Simulation summary

Q: What does r2SCAN with independent particles and HSE06's gap give for monoclinic HgCu2Ba2O4 (space group C2/m)?
A: The high-frequency dielectric constant ε∞ in the independent-particle approximation is 4.34, the V-number is 14.9, the spread of the absorption onset energy E_onset between polarisations is 0.52 eV, the photovoltaic efficiency limit for an absorber thickness of 500 nm is 3.8 % and the abs. coeff. (589 nm) is 0.00 per μm.

Task: estimate the r2SCAN+rVV10 with independent particles and HSE06's gap result for orthorhombic GaTeCl (space group Pnnm).
Answer: high-frequency dielectric constant ε∞ in the independent-particle approximation 5.88, V-number 10.2, spread of the absorption onset energy E_onset between polarisations 0.21 eV, photovoltaic efficiency limit for an absorber thickness of 500 nm 2.8 % and abs. coeff. (589 nm) 0.00 per μm